DFT results

Compound; Space group; Theory; Mean atomic volume [A^3/atom]
C2H6IAs; Pbca; r2SCAN+D3(BJ); 13.9